At the DD-PBE0 on HSE06 geometries level, a sulfur–sulfur defect pair (SO–SO) in monoclinic HfO₂ [P2₁/c] (charge +1, spin 1/2, on the O site with 3 Hf at a mean 2.08 Å and the O site with 3 Hf at a mean 2.08 Å, about C1 symmetry, nucleus: O with 4 Hf at 2.14 to 2.26 Å, 2.97 Å from the atom with the most spin) (remark: this charge is never the stable one; the sign means little, as η is near 1) shows a quadrupole coupling eQVzz/h of ¹⁷O of -0.64 MHz.
According to r2SCAN on HSE06 geometries, N on O's site next to N on O's site in theta-Al2O3 [C2/m] (charge +1, spin 1/2, on the O site with 3 Al at a mean 1.79 Å and the O site with 3 Al at a mean 1.79 Å, about C2h symmetry, nucleus: O with 3 Al at 1.75 to 1.89 Å, 2.98 Å from the atom with the most spin, mean of 4 alike) (remark: this charge is never the stable one) has a quadrupole coupling eQVzz/h of ¹⁷O of 4.18 MHz and a net spin on the atom (in its Voronoi cell) of 0.012 electrons.
At the r2SCAN on HSE06 geometries level, zirconium-site vanadium in monoclinic ZrO₂ (charge -1, spin 1, about C1 symmetry, nucleus: O with 3 Zr at 2.13 to 2.21 Å and 1 V at 2.33 Å, 2.33 Å from the atom with the most spin) shows a quadrupole coupling eQVzz/h of ¹⁷O of -0.46 MHz and a net spin on the atom (in its Voronoi cell) of -0.002 electrons.